PtSeS (space group No. 10), P2/m order with 58% unlike pairs by PET-MAD-S 1.6 (machine-learned potential) (remark: doubtful: it includes the strain energy of another functional's geometry) => energy relative to the P2/m order with 67% unlike pairs 1.857 meV/atom